## C$_{4}$GaTi$_{8}$ in #12, tantalum-on-titanium substitution (Ta$_{Ti}$) (site 2 of 2), 1 out of 16
DFT (LDA) results
remark: doubtful: it includes the strain energy of another functional's geometry
substitutional energy: 0.2 eV

## CLa$_{5}$Se$_{4}$ in #79, tellurium-on-selenium substitution (Te$_{Se}$), 1 out of 12
DFT-PBEsol results
substitutional energy: 1.1 eV